Relaxed structures from a DFT study of Pb at the Σ9 (114)[1-10] symmetric tilt grain boundary in bcc Mo

They can include metastable forms and reference structures, such as a clean host or a free molecule. Learned potentials proposed many of the starting structures, and made any amorphous part.

A periodic cell (Mo143Pb), relaxed in r2SCAN with the first 20 atoms held:
144
Lattice="8.9117 0 0 0 9.4523 0 0 0 27.2938" pbc="T T T"
Mo 1.114 3.699 0.082
Mo 5.57 3.699 0.082
Mo 3.342 8.425 0.082
Mo 7.798 8.425 0.082
Mo 1.114 1.07 0.304
Mo 5.57 1.07 0.304
Mo 3.342 5.796 0.304
Mo 7.798 5.796 0.304
Mo 3.342 3.192 1.466
Mo 7.798 3.192 1.466
Mo 1.114 7.918 1.466
Mo 5.57 7.918 1.466
Mo 3.342 0.528 25.355
Mo 7.798 0.528 25.355
Mo 1.114 5.255 25.355
Mo 5.57 5.255 25.355
Mo 3.342 3.078 26.033
Mo 7.798 3.078 26.033
Mo 1.114 7.804 26.033
Mo 5.57 7.804 26.033
Mo 3.343 0.625 2.083
Mo 7.799 0.625 2.083
Mo 1.114 5.351 2.082
Mo 5.57 5.351 2.082
Mo 1.115 2.659 2.856
Mo 5.572 2.659 2.855
Mo 3.343 7.386 2.854
Mo 7.799 7.386 2.854
Mo 1.116 0.061 3.548
Mo 5.571 0.059 3.551
Mo 3.344 4.786 3.55
Mo 7.8 4.786 3.55
Mo 3.343 2.128 4.342
Mo 7.799 2.128 4.342
Mo 1.115 6.854 4.343
Mo 5.572 6.854 4.341
Mo 1.116 4.253 5.038
Mo 5.571 4.252 5.039
Mo 3.344 8.978 5.039
Mo 7.8 8.979 5.039
Mo 1.116 1.62 5.803
Mo 5.572 1.621 5.801
Mo 3.345 6.348 5.8
Mo 7.798 6.348 5.8
Mo 3.343 3.731 6.515
Mo 7.8 3.731 6.514
Mo 1.115 8.456 6.511
Mo 5.571 8.458 6.516
Mo 3.345 1.085 7.307
Mo 7.797 1.085 7.307
Mo 1.115 5.809 7.308
Mo 5.571 5.813 7.308
Mo 1.115 3.195 8.004
Mo 5.571 3.198 8.009
Mo 3.341 7.925 8.007
Mo 7.801 7.925 8.008
Mo 1.115 0.575 8.762
Mo 5.57 0.572 8.762
Mo 3.342 5.298 8.756
Mo 7.799 5.298 8.757
Mo 3.348 2.689 9.479
Mo 7.795 2.69 9.478
Mo 1.115 7.415 9.472
Mo 5.571 7.416 9.484
Mo 3.353 0.028 10.269
Mo 7.79 0.028 10.27
Mo 1.116 4.757 10.261
Mo 5.572 4.758 10.272
Mo 1.116 2.139 10.965
Mo 5.572 2.145 10.977
Mo 3.349 6.885 10.967
Mo 7.795 6.886 10.967
Mo 3.388 4.198 11.661
Mo 7.755 4.198 11.662
Mo 1.117 8.885 11.659
Mo 5.572 8.918 11.699
Mo 3.356 1.603 12.369
Mo 7.789 1.603 12.369
Mo 1.117 6.379 12.36
Mo 5.572 6.374 12.379
Mo 1.117 0.813 13.732
Mo 5.572 1.01 13.728
Pb 1.114 3.639 13.73
Mo 3.366 5.759 13.738
Mo 7.78 5.76 13.738
Mo 5.569 3.631 13.931
Mo 3.369 8.356 13.925
Mo 7.767 8.357 13.929
Mo 3.344 1.538 15.119
Mo 7.797 1.537 15.119
Mo 5.57 6.292 15.113
Mo 1.115 6.293 15.15
Mo 3.381 4.129 15.814
Mo 7.759 4.129 15.813
Mo 1.113 8.81 15.8
Mo 5.569 8.843 15.758
Mo 1.115 2.07 16.527
Mo 5.57 2.061 16.516
Mo 3.348 6.796 16.541
Mo 7.792 6.795 16.54
Mo 1.114 4.671 17.247
Mo 5.57 4.666 17.216
Mo 3.35 9.396 17.214
Mo 7.79 9.396 17.215
Mo 3.349 2.598 18.02
Mo 7.793 2.599 18.02
Mo 1.115 7.327 18.024
Mo 5.57 7.325 18.013
Mo 1.114 0.484 18.715
Mo 5.57 0.477 18.718
Mo 3.34 5.204 18.736
Mo 7.8 5.204 18.736
Mo 1.114 3.095 19.488
Mo 5.571 3.101 19.478
Mo 3.34 7.83 19.483
Mo 7.801 7.83 19.483
Mo 3.345 0.99 20.187
Mo 7.796 0.989 20.188
Mo 1.114 5.717 20.191
Mo 5.57 5.717 20.186
Mo 3.343 3.634 20.987
Mo 7.799 3.634 20.986
Mo 1.115 8.36 20.987
Mo 5.571 8.363 20.983
Mo 1.114 1.52 21.689
Mo 5.57 1.52 21.69
Mo 3.345 6.249 21.694
Mo 7.796 6.249 21.695
Mo 1.115 4.145 22.441
Mo 5.57 4.143 22.442
Mo 3.343 8.871 22.44
Mo 7.798 8.871 22.44
Mo 3.342 2.022 23.155
Mo 7.799 2.022 23.155
Mo 1.114 6.749 23.155
Mo 5.57 6.749 23.155
Mo 3.342 4.683 23.946
Mo 7.799 4.683 23.945
Mo 1.115 9.41 23.947
Mo 5.571 9.408 23.942
Mo 1.115 2.558 24.653
Mo 5.571 2.557 24.655
Mo 3.343 7.284 24.656
Mo 7.799 7.284 24.656

A periodic cell (Mo143Pb), relaxed in r2SCAN with the first 20 atoms held:
144
Lattice="8.9117 0 0 0 9.4523 0 0 0 27.2938" pbc="T T T"
Mo 1.114 3.699 0.082
Mo 5.57 3.699 0.082
Mo 3.342 8.425 0.082
Mo 7.798 8.425 0.082
Mo 1.114 1.07 0.304
Mo 5.57 1.07 0.304
Mo 3.342 5.796 0.304
Mo 7.798 5.796 0.304
Mo 3.342 3.192 1.466
Mo 7.798 3.192 1.466
Mo 1.114 7.918 1.466
Mo 5.57 7.918 1.466
Mo 3.342 0.528 25.355
Mo 7.798 0.528 25.355
Mo 1.114 5.255 25.355
Mo 5.57 5.255 25.355
Mo 3.342 3.078 26.033
Mo 7.798 3.078 26.033
Mo 1.114 7.804 26.033
Mo 5.57 7.804 26.033
Mo 3.342 0.624 2.079
Mo 7.798 0.624 2.081
Mo 1.114 5.349 2.079
Mo 5.57 5.349 2.08
Mo 1.115 2.656 2.856
Mo 5.571 2.656 2.856
Mo 3.343 7.382 2.856
Mo 7.799 7.382 2.855
Mo 1.115 0.055 3.551
Mo 5.571 0.055 3.551
Mo 3.343 4.78 3.55
Mo 7.799 4.781 3.55
Mo 3.342 2.122 4.338
Mo 7.799 2.123 4.337
Mo 1.115 6.849 4.334
Mo 5.57 6.849 4.334
Mo 1.116 4.246 5.036
Mo 5.569 4.245 5.035
Mo 3.343 8.972 5.037
Mo 7.799 8.973 5.034
Mo 1.114 1.611 5.802
Mo 5.57 1.611 5.803
Mo 3.342 6.339 5.803
Mo 7.798 6.338 5.802
Mo 3.342 3.72 6.513
Mo 7.798 3.722 6.514
Mo 1.115 8.45 6.514
Mo 5.569 8.449 6.514
Mo 3.342 1.074 7.297
Mo 7.798 1.077 7.295
Mo 1.115 5.805 7.288
Mo 5.569 5.806 7.288
Mo 1.115 3.185 8.004
Mo 5.569 3.185 8.003
Mo 3.342 7.912 8.003
Mo 7.798 7.918 7.998
Mo 1.116 0.552 8.775
Mo 5.566 0.552 8.775
Mo 3.341 5.277 8.771
Mo 7.797 5.277 8.77
Mo 3.342 2.669 9.476
Mo 7.797 2.668 9.478
Mo 1.113 7.397 9.471
Mo 5.57 7.398 9.471
Mo 1.11 4.75 10.239
Mo 5.573 4.751 10.239
Mo 3.341 0.012 10.262
Mo 7.798 0.027 10.256
Mo 7.798 6.888 10.929
Mo 1.111 2.141 10.965
Mo 5.572 2.141 10.965
Mo 3.342 6.862 10.963
Mo 3.342 4.167 11.713
Mo 7.799 4.189 11.705
Mo 1.117 8.902 11.729
Mo 5.568 8.902 11.729
Mo 3.343 1.57 12.36
Mo 7.798 1.619 12.384
Mo 1.124 6.324 12.363
Mo 5.561 6.324 12.363
Mo 1.175 3.687 13.328
Mo 5.508 3.685 13.33
Mo 7.797 8.421 13.341
Mo 3.34 8.362 13.589
Mo 7.799 5.905 13.668
Mo 1.143 1.048 13.755
Mo 5.545 1.048 13.756
Mo 3.344 5.763 13.763
Mo 7.798 1.286 15.135
Mo 3.343 1.616 15.114
Mo 1.126 6.295 15.148
Mo 5.562 6.294 15.149
Pb 7.798 4 15.55
Mo 3.342 4.144 15.823
Mo 1.145 8.827 15.771
Mo 5.538 8.827 15.771
Mo 1.116 2.078 16.52
Mo 5.568 2.078 16.519
Mo 3.342 6.824 16.505
Mo 7.798 6.829 16.532
Mo 3.342 9.418 17.2
Mo 1.158 4.7 17.282
Mo 5.525 4.699 17.282
Mo 7.797 9.373 17.251
Mo 3.342 2.603 18.018
Mo 7.798 2.582 18.046
Mo 1.122 7.347 18.022
Mo 5.562 7.346 18.023
Mo 1.123 0.484 18.725
Mo 5.561 0.484 18.725
Mo 3.342 5.219 18.74
Mo 7.798 5.211 18.711
Mo 1.121 3.11 19.492
Mo 5.563 3.11 19.492
Mo 3.341 7.835 19.477
Mo 7.797 7.844 19.489
Mo 3.341 0.996 20.184
Mo 7.797 0.997 20.195
Mo 1.109 5.73 20.208
Mo 5.575 5.731 20.207
Mo 3.343 3.641 20.984
Mo 7.798 3.636 20.991
Mo 1.111 8.369 20.989
Mo 5.572 8.369 20.989
Mo 1.116 1.527 21.692
Mo 5.568 1.527 21.692
Mo 7.798 6.246 21.675
Mo 3.342 6.253 21.685
Mo 1.113 4.151 22.444
Mo 5.572 4.15 22.443
Mo 3.342 8.874 22.441
Mo 7.798 8.873 22.445
Mo 3.342 2.026 23.153
Mo 7.798 2.027 23.153
Mo 1.114 6.752 23.163
Mo 5.57 6.752 23.164
Mo 3.343 4.685 23.948
Mo 7.799 4.684 23.947
Mo 1.116 9.414 23.947
Mo 5.57 9.414 23.946
Mo 7.799 7.284 24.647
Mo 1.115 2.559 24.658
Mo 5.571 2.558 24.658
Mo 3.343 7.284 24.654

A periodic cell (Mo143Pb), relaxed in r2SCAN with the first 20 atoms held:
144
Lattice="8.9117 0 0 0 9.4523 0 0 0 27.2938" pbc="T T T"
Mo 1.114 3.699 0.082
Mo 5.57 3.699 0.082
Mo 3.342 8.425 0.082
Mo 7.798 8.425 0.082
Mo 1.114 1.07 0.304
Mo 5.57 1.07 0.304
Mo 3.342 5.796 0.304
Mo 7.798 5.796 0.304
Mo 3.342 3.192 1.466
Mo 7.798 3.192 1.466
Mo 1.114 7.918 1.466
Mo 5.57 7.918 1.466
Mo 3.342 0.528 25.355
Mo 7.798 0.528 25.355
Mo 1.114 5.255 25.355
Mo 5.57 5.255 25.355
Mo 3.342 3.078 26.033
Mo 7.798 3.078 26.033
Mo 1.114 7.804 26.033
Mo 5.57 7.804 26.033
Mo 3.343 0.621 2.082
Mo 7.799 0.622 2.078
Mo 1.116 5.349 2.08
Mo 5.569 5.348 2.081
Mo 1.116 2.652 2.851
Mo 5.571 2.653 2.851
Mo 3.344 7.38 2.856
Mo 7.799 7.377 2.861
Mo 1.116 0.053 3.548
Mo 5.571 0.054 3.548
Mo 3.343 4.778 3.547
Mo 7.799 4.777 3.548
Mo 3.343 2.117 4.34
Mo 7.799 2.119 4.341
Mo 1.115 6.845 4.332
Mo 5.57 6.845 4.331
Mo 1.114 4.241 5.032
Mo 5.572 4.241 5.033
Mo 3.343 8.965 5.038
Mo 7.799 8.965 5.032
Mo 1.117 1.607 5.8
Mo 5.569 1.606 5.8
Mo 3.343 6.331 5.807
Mo 7.8 6.325 5.817
Mo 3.343 3.716 6.514
Mo 7.799 3.711 6.507
Mo 1.113 8.442 6.508
Mo 5.573 8.442 6.508
Mo 3.343 1.065 7.306
Mo 7.797 1.065 7.293
Mo 1.11 5.8 7.282
Mo 5.575 5.801 7.282
Mo 1.121 3.179 7.993
Mo 5.564 3.179 7.994
Mo 3.342 7.904 8.011
Mo 7.798 7.912 7.997
Mo 1.123 0.546 8.764
Mo 5.561 0.546 8.765
Mo 3.342 5.28 8.753
Mo 7.798 5.273 8.78
Mo 7.799 2.635 9.439
Mo 3.343 2.656 9.477
Mo 1.123 7.401 9.47
Mo 5.563 7.401 9.471
Mo 1.159 4.752 10.205
Mo 5.526 4.753 10.205
Mo 7.799 9.427 10.239
Mo 3.342 0.018 10.283
Mo 1.118 2.125 10.973
Mo 5.57 2.125 10.973
Mo 3.344 6.87 10.987
Mo 7.799 6.874 10.958
Mo 3.343 4.18 11.663
Mo 1.144 8.865 11.704
Mo 5.542 8.865 11.707
Pb 7.798 4.039 11.918
Mo 1.125 6.329 12.347
Mo 5.564 6.329 12.347
Mo 7.8 1.335 12.365
Mo 3.344 1.641 12.381
Mo 1.142 1.024 13.732
Mo 5.545 1.027 13.732
Mo 3.343 5.752 13.724
Mo 7.801 5.893 13.826
Mo 3.34 8.35 13.921
Mo 1.172 3.657 14.145
Mo 5.508 3.661 14.149
Mo 7.794 8.403 14.133
Mo 3.341 1.531 15.132
Mo 7.797 1.58 15.111
Mo 1.122 6.286 15.129
Mo 5.56 6.285 15.129
Mo 3.34 4.123 15.77
Mo 7.796 4.145 15.78
Mo 1.114 8.858 15.764
Mo 5.567 8.857 15.762
Mo 1.11 2.089 16.524
Mo 5.571 2.089 16.525
Mo 3.341 6.808 16.528
Mo 7.796 6.834 16.566
Mo 1.109 4.693 17.249
Mo 5.572 4.692 17.25
Mo 3.341 9.409 17.227
Mo 7.796 9.422 17.234
Mo 3.341 2.609 18.018
Mo 7.797 2.61 18.016
Mo 1.113 7.338 18.023
Mo 5.569 7.338 18.023
Mo 1.116 0.487 18.718
Mo 5.566 0.487 18.718
Mo 3.341 5.212 18.72
Mo 7.797 5.212 18.721
Mo 1.114 3.112 19.483
Mo 5.569 3.112 19.483
Mo 3.341 7.839 19.485
Mo 7.797 7.845 19.491
Mo 3.341 1 20.194
Mo 7.797 1.003 20.197
Mo 1.115 5.731 20.203
Mo 5.568 5.731 20.203
Mo 3.342 3.643 20.985
Mo 7.798 3.645 20.984
Mo 1.116 8.372 20.985
Mo 5.569 8.372 20.985
Mo 1.113 1.529 21.691
Mo 5.569 1.529 21.691
Mo 3.342 6.256 21.689
Mo 7.798 6.255 21.691
Mo 1.115 4.151 22.442
Mo 5.569 4.151 22.441
Mo 3.342 8.878 22.441
Mo 7.798 8.879 22.443
Mo 3.342 2.028 23.157
Mo 7.798 2.029 23.158
Mo 1.114 6.755 23.16
Mo 5.57 6.755 23.161
Mo 3.343 4.686 23.946
Mo 7.798 4.687 23.946
Mo 1.114 9.413 23.944
Mo 5.571 9.412 23.944
Mo 1.115 2.561 24.653
Mo 5.571 2.56 24.654
Mo 3.343 7.287 24.653
Mo 7.798 7.286 24.656

A periodic cell (Mo143Pb), relaxed in r2SCAN with the first 20 atoms held:
144
Lattice="8.9117 0 0 0 9.4523 0 0 0 27.2938" pbc="T T T"
Mo 1.114 3.699 0.082
Mo 5.57 3.699 0.082
Mo 3.342 8.425 0.082
Mo 7.798 8.425 0.082
Mo 1.114 1.07 0.304
Mo 5.57 1.07 0.304
Mo 3.342 5.796 0.304
Mo 7.798 5.796 0.304
Mo 3.342 3.192 1.466
Mo 7.798 3.192 1.466
Mo 1.114 7.918 1.466
Mo 5.57 7.918 1.466
Mo 3.342 0.528 25.355
Mo 7.798 0.528 25.355
Mo 1.114 5.255 25.355
Mo 5.57 5.255 25.355
Mo 3.342 3.078 26.033
Mo 7.798 3.078 26.033
Mo 1.114 7.804 26.033
Mo 5.57 7.804 26.033
Mo 3.341 0.618 2.084
Mo 7.796 0.618 2.083
Mo 1.113 5.346 2.079
Mo 5.569 5.346 2.079
Mo 1.113 2.649 2.853
Mo 5.569 2.65 2.853
Mo 3.341 7.375 2.855
Mo 7.796 7.377 2.855
Mo 7.796 4.773 3.55
Mo 1.112 0.048 3.55
Mo 5.568 0.048 3.55
Mo 3.34 4.772 3.552
Mo 3.339 2.113 4.337
Mo 7.794 2.114 4.335
Mo 1.111 6.839 4.335
Mo 5.567 6.84 4.336
Mo 1.11 4.236 5.032
Mo 5.566 4.236 5.032
Mo 3.338 8.959 5.037
Mo 7.795 8.96 5.037
Mo 1.111 1.599 5.8
Mo 5.564 1.599 5.8
Mo 3.336 6.326 5.804
Mo 7.792 6.326 5.801
Mo 3.336 3.709 6.515
Mo 7.792 3.709 6.509
Mo 1.108 8.434 6.511
Mo 5.563 8.434 6.511
Mo 3.335 1.058 7.299
Mo 7.791 1.058 7.291
Mo 1.107 5.789 7.292
Mo 5.563 5.788 7.292
Mo 1.106 3.173 7.994
Mo 5.562 3.173 7.995
Mo 3.334 7.892 8.009
Mo 7.789 7.893 8.004
Mo 1.104 0.533 8.766
Mo 5.561 0.533 8.767
Mo 3.332 5.261 8.776
Mo 7.789 5.265 8.769
Mo 3.332 2.649 9.474
Mo 7.789 2.658 9.463
Mo 1.11 7.379 9.476
Mo 5.555 7.379 9.476
Mo 1.107 4.731 10.247
Mo 5.558 4.732 10.247
Mo 7.788 9.44 10.244
Mo 3.333 9.446 10.27
Mo 1.105 2.123 10.937
Mo 5.558 2.123 10.938
Mo 3.332 6.84 10.979
Mo 7.788 6.847 10.971
Mo 3.333 4.156 11.722
Mo 7.787 4.16 11.709
Mo 1.089 8.873 11.723
Mo 5.577 8.873 11.725
Mo 3.331 1.585 12.328
Mo 7.788 1.582 12.315
Mo 1.097 6.306 12.367
Mo 5.567 6.306 12.368
Mo 1.04 3.697 13.391
Mo 5.622 3.7 13.391
Mo 3.329 8.341 13.454
Mo 0.995 1.034 13.698
Mo 5.672 1.034 13.697
Mo 7.789 8.384 13.728
Mo 3.333 5.736 13.762
Mo 7.79 5.761 13.766
Pb 3.334 1.495 15.086
Mo 7.789 1.631 15.117
Mo 1.095 6.332 15.117
Mo 5.573 6.331 15.117
Mo 3.334 4.229 15.824
Mo 7.789 4.182 15.799
Mo 1.099 8.881 15.777
Mo 5.568 8.88 15.776
Mo 3.334 6.835 16.498
Mo 7.79 6.855 16.505
Mo 1.025 2.124 16.552
Mo 5.642 2.123 16.552
Mo 1.103 4.724 17.221
Mo 5.565 4.723 17.22
Mo 7.79 9.425 17.205
Mo 3.335 9.365 17.35
Mo 3.334 2.628 17.984
Mo 7.791 2.646 18.03
Mo 1.095 7.354 18.011
Mo 5.574 7.354 18.011
Mo 1.093 0.511 18.739
Mo 5.576 0.511 18.74
Mo 3.336 5.248 18.737
Mo 7.791 5.236 18.73
Mo 1.113 3.136 19.491
Mo 5.559 3.135 19.491
Mo 3.335 7.844 19.489
Mo 7.791 7.856 19.478
Mo 3.336 1.024 20.208
Mo 7.792 1.016 20.184
Mo 1.111 5.746 20.185
Mo 5.562 5.745 20.184
Mo 3.338 3.648 20.965
Mo 7.793 3.658 20.983
Mo 1.11 8.382 20.985
Mo 5.564 8.382 20.985
Mo 1.11 1.543 21.692
Mo 5.567 1.544 21.692
Mo 3.338 6.262 21.702
Mo 7.794 6.268 21.693
Mo 1.111 4.16 22.445
Mo 5.567 4.159 22.445
Mo 3.339 8.885 22.438
Mo 7.795 8.888 22.441
Mo 3.34 2.037 23.16
Mo 7.795 2.032 23.156
Mo 1.11 6.761 23.155
Mo 5.569 6.76 23.156
Mo 3.341 4.691 23.938
Mo 7.797 4.691 23.946
Mo 1.114 9.418 23.947
Mo 5.568 9.417 23.948
Mo 1.114 2.564 24.655
Mo 5.57 2.564 24.654
Mo 3.341 7.288 24.663
Mo 7.798 7.289 24.657

A periodic cell (Mo143Pb), relaxed in r2SCAN with the first 20 atoms held:
144
Lattice="8.9117 0 0 0 9.4523 0 0 0 27.2938" pbc="T T T"
Mo 1.114 3.699 0.082
Mo 5.57 3.699 0.082
Mo 3.342 8.425 0.082
Mo 7.798 8.425 0.082
Mo 1.114 1.07 0.304
Mo 5.57 1.07 0.304
Mo 3.342 5.796 0.304
Mo 7.798 5.796 0.304
Mo 3.342 3.192 1.466
Mo 7.798 3.192 1.466
Mo 1.114 7.918 1.466
Mo 5.57 7.918 1.466
Mo 3.342 0.528 25.355
Mo 7.798 0.528 25.355
Mo 1.114 5.255 25.355
Mo 5.57 5.255 25.355
Mo 3.342 3.078 26.033
Mo 7.798 3.078 26.033
Mo 1.114 7.804 26.033
Mo 5.57 7.804 26.033
Mo 3.343 0.626 2.082
Mo 7.798 0.625 2.083
Mo 1.114 5.35 2.085
Mo 5.571 5.352 2.083
Mo 1.116 2.66 2.853
Mo 5.571 2.662 2.855
Mo 3.342 7.386 2.856
Mo 7.8 7.387 2.856
Mo 1.115 0.062 3.548
Mo 5.571 0.062 3.548
Mo 3.343 4.787 3.551
Mo 7.799 4.787 3.55
Mo 3.342 2.13 4.342
Mo 7.798 2.13 4.341
Mo 1.114 6.856 4.34
Mo 5.57 6.856 4.341
Mo 1.114 4.256 5.045
Mo 5.571 4.255 5.04
Mo 3.342 8.98 5.039
Mo 7.798 8.98 5.039
Mo 1.114 1.628 5.796
Mo 5.57 1.625 5.798
Mo 3.344 6.349 5.801
Mo 7.796 6.349 5.802
Mo 3.344 3.734 6.516
Mo 7.795 3.734 6.514
Mo 1.115 8.458 6.511
Mo 5.57 8.462 6.511
Mo 3.338 1.092 7.303
Mo 7.801 1.092 7.303
Mo 1.113 5.806 7.305
Mo 5.569 5.817 7.307
Mo 1.113 3.2 8.019
Mo 5.569 3.204 8.004
Mo 3.343 7.925 8.007
Mo 7.794 7.926 8.007
Mo 1.112 0.582 8.74
Mo 5.568 0.583 8.758
Mo 3.34 5.3 8.768
Mo 7.796 5.3 8.768
Mo 3.332 2.703 9.483
Mo 7.806 2.704 9.482
Mo 1.113 7.403 9.454
Mo 5.569 7.417 9.477
Mo 3.354 0.033 10.252
Mo 7.784 0.033 10.252
Mo 1.113 4.763 10.291
Mo 5.569 4.772 10.27
Mo 1.114 2.167 10.977
Mo 5.57 2.18 10.953
Mo 3.35 6.888 10.995
Mo 7.789 6.888 10.996
Mo 1.112 8.866 11.545
Mo 3.35 4.198 11.708
Mo 7.787 4.199 11.707
Mo 5.569 8.921 11.666
Mo 3.426 1.649 12.349
Mo 7.712 1.65 12.349
Mo 1.114 6.384 12.372
Mo 5.57 6.389 12.369
Pb 1.112 1.006 13.718
Mo 5.569 1.042 13.724
Mo 3.358 5.761 13.732
Mo 7.78 5.76 13.732
Mo 5.565 3.667 13.94
Mo 1.111 3.84 13.929
Mo 3.344 8.36 14.092
Mo 7.79 8.36 14.09
Mo 3.419 1.543 15.144
Mo 7.717 1.544 15.143
Mo 1.111 6.267 15.124
Mo 5.568 6.275 15.122
Mo 3.349 4.112 15.75
Mo 7.785 4.112 15.75
Mo 5.569 8.822 15.76
Mo 1.112 8.788 15.858
Mo 1.112 2.06 16.502
Mo 5.569 2.07 16.548
Mo 3.347 6.782 16.522
Mo 7.79 6.78 16.523
Mo 1.113 4.663 17.218
Mo 5.567 4.659 17.22
Mo 3.354 9.389 17.249
Mo 7.782 9.389 17.248
Mo 3.333 2.595 18.019
Mo 7.805 2.596 18.019
Mo 1.112 7.295 18.036
Mo 5.569 7.309 18.022
Mo 1.113 0.471 18.736
Mo 5.569 0.469 18.72
Mo 3.336 5.191 18.716
Mo 7.8 5.19 18.716
Mo 1.113 3.088 19.465
Mo 5.569 3.096 19.481
Mo 3.341 7.819 19.484
Mo 7.797 7.82 19.484
Mo 3.339 0.989 20.198
Mo 7.8 0.989 20.198
Mo 1.113 5.703 20.2
Mo 5.569 5.71 20.192
Mo 3.345 3.629 20.986
Mo 7.795 3.629 20.988
Mo 1.114 8.352 20.983
Mo 5.57 8.358 20.985
Mo 1.114 1.519 21.693
Mo 5.57 1.515 21.692
Mo 3.344 6.242 21.692
Mo 7.795 6.242 21.691
Mo 1.114 4.14 22.434
Mo 5.57 4.141 22.441
Mo 3.341 8.866 22.441
Mo 7.799 8.867 22.441
Mo 3.342 2.02 23.158
Mo 7.797 2.021 23.159
Mo 1.114 6.747 23.16
Mo 5.57 6.746 23.157
Mo 3.342 4.68 23.945
Mo 7.799 4.68 23.945
Mo 1.114 9.407 23.944
Mo 5.571 9.406 23.945
Mo 1.115 2.556 24.655
Mo 5.57 2.556 24.654
Mo 3.342 7.282 24.654
Mo 7.8 7.282 24.654

A periodic cell (Mo143Pb), relaxed in r2SCAN with the first 20 atoms held:
144
Lattice="8.9117 0 0 0 9.4523 0 0 0 27.2938" pbc="T T T"
Mo 1.114 3.699 0.082
Mo 5.57 3.699 0.082
Mo 3.342 8.425 0.082
Mo 7.798 8.425 0.082
Mo 1.114 1.07 0.304
Mo 5.57 1.07 0.304
Mo 3.342 5.796 0.304
Mo 7.798 5.796 0.304
Mo 3.342 3.192 1.466
Mo 7.798 3.192 1.466
Mo 1.114 7.918 1.466
Mo 5.57 7.918 1.466
Mo 3.342 0.528 25.355
Mo 7.798 0.528 25.355
Mo 1.114 5.255 25.355
Mo 5.57 5.255 25.355
Mo 3.342 3.078 26.033
Mo 7.798 3.078 26.033
Mo 1.114 7.804 26.033
Mo 5.57 7.804 26.033
Mo 3.342 0.627 2.083
Mo 7.798 0.626 2.082
Mo 1.114 5.352 2.078
Mo 5.57 5.351 2.079
Mo 3.343 7.385 2.847
Mo 1.115 2.66 2.855
Mo 5.571 2.66 2.856
Mo 7.799 7.386 2.851
Mo 1.116 0.06 3.548
Mo 5.57 0.06 3.548
Mo 7.799 4.786 3.55
Mo 3.343 4.786 3.557
Mo 3.342 2.13 4.336
Mo 7.798 2.126 4.338
Mo 1.113 6.853 4.338
Mo 5.572 6.853 4.337
Mo 1.113 4.252 5.031
Mo 5.572 4.251 5.033
Mo 3.343 8.977 5.04
Mo 7.798 8.979 5.035
Mo 1.114 1.623 5.8
Mo 5.571 1.623 5.8
Mo 3.343 6.342 5.788
Mo 7.798 6.348 5.798
Mo 3.342 3.723 6.531
Mo 7.798 3.731 6.516
Mo 1.115 8.456 6.513
Mo 5.569 8.456 6.512
Mo 3.342 1.093 7.283
Mo 7.798 1.086 7.305
Mo 1.116 5.816 7.305
Mo 5.567 5.816 7.305
Mo 1.118 3.205 7.994
Mo 5.565 3.205 7.995
Mo 3.341 7.914 8
Mo 7.797 7.925 8.007
Mo 5.582 0.572 8.75
Mo 1.1 0.572 8.751
Mo 3.341 5.312 8.751
Mo 7.797 5.296 8.76
Mo 3.341 2.681 9.505
Mo 7.797 2.697 9.464
Mo 1.101 7.407 9.483
Mo 5.581 7.407 9.483
Mo 3.342 9.418 10.142
Mo 7.798 0.022 10.276
Mo 1.109 4.775 10.265
Mo 5.574 4.774 10.265
Mo 1.037 2.167 10.936
Mo 5.649 2.166 10.936
Mo 3.342 6.882 10.993
Mo 7.798 6.901 10.987
Mo 3.342 4.272 11.649
Mo 7.798 4.213 11.684
Mo 1.108 8.915 11.702
Mo 5.576 8.914 11.701
Pb 3.343 1.551 12.416
Mo 7.798 1.653 12.373
Mo 1.102 6.362 12.378
Mo 5.583 6.36 12.378
Mo 3.342 5.725 13.725
Mo 7.798 5.751 13.721
Mo 1.003 1.012 13.787
Mo 5.682 1.01 13.787
Mo 7.796 8.375 13.833
Mo 3.34 8.328 14.034
Mo 1.051 3.676 14.093
Mo 5.626 3.675 14.094
Mo 1.108 6.263 15.123
Mo 5.573 6.263 15.122
Mo 3.34 1.538 15.169
Mo 7.796 1.544 15.172
Mo 3.341 4.11 15.763
Mo 7.796 4.114 15.773
Mo 1.097 8.825 15.763
Mo 5.583 8.825 15.763
Mo 3.34 6.785 16.514
Mo 7.796 6.787 16.523
Mo 1.114 2.068 16.553
Mo 5.567 2.068 16.554
Mo 1.116 4.67 17.242
Mo 5.565 4.67 17.242
Mo 3.341 9.387 17.221
Mo 7.796 9.38 17.24
Mo 3.341 2.587 18.02
Mo 7.797 2.594 18.03
Mo 1.118 7.316 18.017
Mo 5.564 7.316 18.017
Mo 1.112 0.465 18.725
Mo 5.569 0.465 18.725
Mo 3.34 5.192 18.716
Mo 7.796 5.196 18.722
Mo 1.113 3.097 19.493
Mo 5.569 3.097 19.493
Mo 3.341 7.817 19.479
Mo 7.797 7.818 19.483
Mo 3.341 0.983 20.193
Mo 7.798 0.982 20.199
Mo 1.112 5.713 20.199
Mo 5.57 5.713 20.199
Mo 3.342 3.63 20.983
Mo 7.798 3.63 20.989
Mo 1.114 8.355 20.987
Mo 5.57 8.355 20.987
Mo 1.115 1.516 21.693
Mo 5.569 1.516 21.693
Mo 3.342 6.243 21.688
Mo 7.798 6.243 21.691
Mo 1.114 4.142 22.444
Mo 5.57 4.143 22.445
Mo 3.342 8.865 22.441
Mo 7.798 8.866 22.441
Mo 3.342 2.02 23.158
Mo 7.797 2.02 23.159
Mo 1.114 6.747 23.159
Mo 5.569 6.747 23.159
Mo 3.342 4.678 23.943
Mo 7.799 4.679 23.945
Mo 1.115 9.407 23.945
Mo 5.57 9.407 23.945
Mo 1.115 2.555 24.657
Mo 5.57 2.555 24.656
Mo 3.342 7.281 24.652
Mo 7.799 7.282 24.654
